Computed values

Ru$_{4}$CoAl$_{5}$ in P4/mmm by LDA → density of states within about 0.2 eV of the Fermi level 0.704 states/eV per atom